Relaxed structures from a DFT study of cyclo[C(CH2CH3)CH(O)CHCHCH] adsorbed on Rh(100)

They can include metastable forms and reference structures, such as a clean host or a free molecule. Learned potentials proposed many of the starting structures, and made any amorphous part.

A slab (C7H9ORh80), relaxed in rev-vdW-DF2 with the first 48 atoms held:
97
Lattice="10.7803 0 0 0 10.7803 0 0 0 25" pbc="T T F"
Rh 0 0 6
Rh 2.695 0 6
Rh 5.39 0 6
Rh 8.085 0 6
Rh 0 2.695 6
Rh 2.695 2.695 6
Rh 5.39 2.695 6
Rh 8.085 2.695 6
Rh 0 5.39 6
Rh 2.695 5.39 6
Rh 5.39 5.39 6
Rh 8.085 5.39 6
Rh 0 8.085 6
Rh 2.695 8.085 6
Rh 5.39 8.085 6
Rh 8.085 8.085 6
Rh 1.347 1.347 7.906
Rh 4.043 1.347 7.906
Rh 6.738 1.347 7.906
Rh 9.433 1.347 7.906
Rh 1.347 4.043 7.906
Rh 4.043 4.043 7.906
Rh 6.738 4.043 7.906
Rh 9.433 4.043 7.906
Rh 1.347 6.738 7.906
Rh 4.043 6.738 7.906
Rh 6.738 6.738 7.906
Rh 9.433 6.738 7.906
Rh 1.347 9.433 7.906
Rh 4.043 9.433 7.906
Rh 6.738 9.433 7.906
Rh 9.433 9.433 7.906
Rh 0 0 9.811
Rh 2.695 0 9.811
Rh 5.39 0 9.811
Rh 8.085 0 9.811
Rh 0 2.695 9.811
Rh 2.695 2.695 9.811
Rh 5.39 2.695 9.811
Rh 8.085 2.695 9.811
Rh 0 5.39 9.811
Rh 2.695 5.39 9.811
Rh 5.39 5.39 9.811
Rh 8.085 5.39 9.811
Rh 0 8.085 9.811
Rh 2.695 8.085 9.811
Rh 5.39 8.085 9.811
Rh 8.085 8.085 9.811
Rh 1.343 1.346 11.729
Rh 4.039 1.347 11.723
Rh 6.752 1.334 11.744
Rh 9.434 1.326 11.749
Rh 1.346 4.044 11.723
Rh 4.046 4.044 11.718
Rh 6.739 4.041 11.724
Rh 9.433 4.043 11.724
Rh 1.345 6.738 11.726
Rh 4.04 6.737 11.724
Rh 6.751 6.75 11.742
Rh 9.431 6.759 11.743
Rh 4.031 9.433 11.73
Rh 6.735 9.432 11.736
Rh 9.444 9.434 11.738
Rh 1.348 9.435 11.752
Rh 5.375 0.007 13.542
Rh 0.012 2.71 13.543
Rh 2.698 2.706 13.546
Rh 0.003 5.38 13.542
Rh 2.697 5.38 13.547
Rh 8.085 5.384 13.549
Rh 5.376 8.079 13.541
Rh 2.716 0.021 13.562
Rh 8.074 0.025 13.615
Rh 5.384 2.697 13.551
Rh 8.081 2.714 13.554
Rh 5.389 5.386 13.553
Rh 8.071 8.037 13.633
Rh 2.72 8.066 13.557
Rh 10.767 0.046 13.706
Rh 10.775 8.053 13.673
O 8.208 9.435 15.192
C 0.889 8.686 15.584
C 0.892 10.16 15.587
H 8.297 1.983 15.681
C 10.316 8.227 15.72
C 10.325 10.647 15.781
H 1.765 8.109 15.905
H 1.771 10.724 15.926
C 9.41 9.425 15.985
H 10.061 7.26 16.158
H 10.742 1.917 16.259
C 10.072 1.11 16.608
C 8.636 1.612 16.676
H 7.928 0.825 16.977
H 9.064 9.402 17.043
H 8.549 2.453 17.379
H 10.403 0.868 17.641

A slab (C7H9ORh80), relaxed in rev-vdW-DF2 with the first 48 atoms held:
97
Lattice="10.7803 0 0 0 10.7803 0 0 0 25" pbc="T T F"
Rh 0 0 6
Rh 2.695 0 6
Rh 5.39 0 6
Rh 8.085 0 6
Rh 0 2.695 6
Rh 2.695 2.695 6
Rh 5.39 2.695 6
Rh 8.085 2.695 6
Rh 0 5.39 6
Rh 2.695 5.39 6
Rh 5.39 5.39 6
Rh 8.085 5.39 6
Rh 0 8.085 6
Rh 2.695 8.085 6
Rh 5.39 8.085 6
Rh 8.085 8.085 6
Rh 1.347 1.347 7.906
Rh 4.043 1.347 7.906
Rh 6.738 1.347 7.906
Rh 9.433 1.347 7.906
Rh 1.347 4.043 7.906
Rh 4.043 4.043 7.906
Rh 6.738 4.043 7.906
Rh 9.433 4.043 7.906
Rh 1.347 6.738 7.906
Rh 4.043 6.738 7.906
Rh 6.738 6.738 7.906
Rh 9.433 6.738 7.906
Rh 1.347 9.433 7.906
Rh 4.043 9.433 7.906
Rh 6.738 9.433 7.906
Rh 9.433 9.433 7.906
Rh 0 0 9.811
Rh 2.695 0 9.811
Rh 5.39 0 9.811
Rh 8.085 0 9.811
Rh 0 2.695 9.811
Rh 2.695 2.695 9.811
Rh 5.39 2.695 9.811
Rh 8.085 2.695 9.811
Rh 0 5.39 9.811
Rh 2.695 5.39 9.811
Rh 5.39 5.39 9.811
Rh 8.085 5.39 9.811
Rh 0 8.085 9.811
Rh 2.695 8.085 9.811
Rh 5.39 8.085 9.811
Rh 8.085 8.085 9.811
Rh 1.347 1.34 11.729
Rh 4.043 1.345 11.723
Rh 6.737 1.35 11.718
Rh 9.432 1.344 11.723
Rh 1.348 4.041 11.737
Rh 6.736 4.042 11.722
Rh 4.03 4.057 11.742
Rh 9.443 4.056 11.74
Rh 1.347 6.748 11.74
Rh 4.021 6.736 11.747
Rh 6.737 6.738 11.726
Rh 9.453 6.737 11.745
Rh 1.349 9.436 11.748
Rh 4.042 9.429 11.728
Rh 6.738 9.43 11.727
Rh 9.435 9.427 11.73
Rh 5.4 0.002 13.548
Rh 8.076 0.005 13.547
Rh 2.701 2.683 13.541
Rh 10.772 2.682 13.54
Rh 8.07 5.383 13.546
Rh 5.398 8.089 13.544
Rh 8.074 8.092 13.55
Rh 2.714 0.027 13.556
Rh 10.761 0.024 13.558
Rh 5.393 2.694 13.553
Rh 8.082 2.692 13.551
Rh 2.739 5.378 13.631
Rh 5.402 5.39 13.55
Rh 10.732 5.377 13.621
Rh 2.725 8.088 13.684
Rh 10.749 8.081 13.692
O 1.332 5.496 15.181
C 0.598 8.956 15.607
C 2.072 8.956 15.607
C 2.536 7.604 15.727
C 0.119 7.605 15.758
H 0.026 9.834 15.933
H 2.647 9.832 15.931
C 1.339 6.694 15.976
H 8.779 7.858 16.007
H 3.501 7.347 16.168
H 9.353 6.205 16.258
C 9.602 7.264 16.454
H 1.353 6.342 17.03
C 9.651 7.531 17.965
H 9.853 8.592 18.172
H 8.689 7.27 18.429
H 10.432 6.933 18.457

A slab (C7H9ORh80), relaxed in rev-vdW-DF2 with the first 48 atoms held:
97
Lattice="10.7803 0 0 0 10.7803 0 0 0 25" pbc="T T F"
Rh 0 0 6
Rh 2.695 0 6
Rh 5.39 0 6
Rh 8.085 0 6
Rh 0 2.695 6
Rh 2.695 2.695 6
Rh 5.39 2.695 6
Rh 8.085 2.695 6
Rh 0 5.39 6
Rh 2.695 5.39 6
Rh 5.39 5.39 6
Rh 8.085 5.39 6
Rh 0 8.085 6
Rh 2.695 8.085 6
Rh 5.39 8.085 6
Rh 8.085 8.085 6
Rh 1.347 1.347 7.906
Rh 4.043 1.347 7.906
Rh 6.738 1.347 7.906
Rh 9.433 1.347 7.906
Rh 1.347 4.043 7.906
Rh 4.043 4.043 7.906
Rh 6.738 4.043 7.906
Rh 9.433 4.043 7.906
Rh 1.347 6.738 7.906
Rh 4.043 6.738 7.906
Rh 6.738 6.738 7.906
Rh 9.433 6.738 7.906
Rh 1.347 9.433 7.906
Rh 4.043 9.433 7.906
Rh 6.738 9.433 7.906
Rh 9.433 9.433 7.906
Rh 0 0 9.811
Rh 2.695 0 9.811
Rh 5.39 0 9.811
Rh 8.085 0 9.811
Rh 0 2.695 9.811
Rh 2.695 2.695 9.811
Rh 5.39 2.695 9.811
Rh 8.085 2.695 9.811
Rh 0 5.39 9.811
Rh 2.695 5.39 9.811
Rh 5.39 5.39 9.811
Rh 8.085 5.39 9.811
Rh 0 8.085 9.811
Rh 2.695 8.085 9.811
Rh 5.39 8.085 9.811
Rh 8.085 8.085 9.811
Rh 1.346 1.347 11.724
Rh 4.045 1.347 11.717
Rh 6.737 1.347 11.721
Rh 9.435 1.35 11.725
Rh 1.338 4.048 11.735
Rh 4.04 4.042 11.721
Rh 6.753 4.054 11.739
Rh 9.433 4.065 11.748
Rh 4.035 6.737 11.728
Rh 6.737 6.738 11.737
Rh 9.446 6.734 11.743
Rh 1.343 9.431 11.728
Rh 4.04 9.434 11.722
Rh 6.75 9.422 11.739
Rh 9.429 9.412 11.744
Rh 1.349 6.735 11.752
Rh 0.004 0.006 13.539
Rh 2.696 0.009 13.547
Rh 8.085 0.015 13.548
Rh 2.706 2.685 13.542
Rh 5.389 2.692 13.55
Rh 8.078 2.681 13.546
Rh 5.378 5.382 13.54
Rh 5.377 8.092 13.539
Rh 5.388 0.004 13.552
Rh 0.003 2.679 13.552
Rh 8.075 5.342 13.625
Rh 2.72 5.37 13.554
Rh 2.722 8.102 13.554
Rh 8.071 8.136 13.624
Rh 0.003 5.356 13.736
Rh 0.003 8.111 13.679
O 8.168 6.741 15.173
C 0.842 7.483 15.618
H 0.389 2.788 15.705
C 0.833 6.008 15.652
C 10.273 7.958 15.717
C 10.264 5.537 15.816
H 1.72 8.058 15.934
H 1.716 5.445 15.976
C 9.356 6.769 15.981
H 10.017 8.931 16.142
H 8.914 3.912 16.186
C 9.86 4.309 16.601
C 0.11 3.196 16.706
H 8.993 6.809 17.031
H 1.046 3.536 17.174
H 10.497 2.351 17.289
H 9.61 4.658 17.623

A slab (C7H9ORh80), relaxed in rev-vdW-DF2 with the first 48 atoms held:
97
Lattice="10.7803 0 0 0 10.7803 0 0 0 25" pbc="T T F"
Rh 0 0 6
Rh 2.695 0 6
Rh 5.39 0 6
Rh 8.085 0 6
Rh 0 2.695 6
Rh 2.695 2.695 6
Rh 5.39 2.695 6
Rh 8.085 2.695 6
Rh 0 5.39 6
Rh 2.695 5.39 6
Rh 5.39 5.39 6
Rh 8.085 5.39 6
Rh 0 8.085 6
Rh 2.695 8.085 6
Rh 5.39 8.085 6
Rh 8.085 8.085 6
Rh 1.347 1.347 7.906
Rh 4.043 1.347 7.906
Rh 6.738 1.347 7.906
Rh 9.433 1.347 7.906
Rh 1.347 4.043 7.906
Rh 4.043 4.043 7.906
Rh 6.738 4.043 7.906
Rh 9.433 4.043 7.906
Rh 1.347 6.738 7.906
Rh 4.043 6.738 7.906
Rh 6.738 6.738 7.906
Rh 9.433 6.738 7.906
Rh 1.347 9.433 7.906
Rh 4.043 9.433 7.906
Rh 6.738 9.433 7.906
Rh 9.433 9.433 7.906
Rh 0 0 9.811
Rh 2.695 0 9.811
Rh 5.39 0 9.811
Rh 8.085 0 9.811
Rh 0 2.695 9.811
Rh 2.695 2.695 9.811
Rh 5.39 2.695 9.811
Rh 8.085 2.695 9.811
Rh 0 5.39 9.811
Rh 2.695 5.39 9.811
Rh 5.39 5.39 9.811
Rh 8.085 5.39 9.811
Rh 0 8.085 9.811
Rh 2.695 8.085 9.811
Rh 5.39 8.085 9.811
Rh 8.085 8.085 9.811
Rh 4.043 1.347 11.726
Rh 9.431 1.346 11.739
Rh 1.342 1.353 11.736
Rh 6.741 1.355 11.736
Rh 1.351 4.044 11.74
Rh 4.051 4.042 11.726
Rh 9.44 4.036 11.743
Rh 1.34 6.732 11.739
Rh 4.036 6.74 11.724
Rh 6.729 6.746 11.727
Rh 1.346 9.429 11.727
Rh 4.04 9.436 11.718
Rh 6.735 9.441 11.723
Rh 9.434 9.425 11.725
Rh 6.76 4.051 11.765
Rh 9.426 6.715 11.765
Rh 2.729 2.691 13.544
Rh 5.363 5.398 13.548
Rh 2.699 8.087 13.549
Rh 5.378 8.097 13.548
Rh 8.069 8.115 13.541
Rh 0.003 10.749 13.542
Rh 5.389 0.005 13.552
Rh 8.078 0 13.55
Rh 5.39 2.689 13.553
Rh 8.116 2.708 13.643
Rh 10.774 5.349 13.647
Rh 2.696 5.399 13.553
Rh 8.056 5.427 13.599
Rh 0.007 8.09 13.566
Rh 2.697 10.776 13.553
Rh 0.044 2.653 13.652
O 8.073 5.441 15.545
C 8.739 3.042 15.649
C 10.059 2.419 15.69
C 0.301 3.43 15.679
C 10.493 4.778 15.7
H 10.684 7.722 15.687
H 10.224 1.39 16.02
H 1.325 3.251 16.02
C 8.99 4.516 16.039
H 7.91 2.543 16.172
H 1.484 5.87 16.273
C 0.426 5.794 16.586
C 10.581 7.182 16.662
H 9.506 7.143 16.886
H 8.916 4.564 17.155
H 0.308 7.803 17.414
H 0.442 5.364 17.61
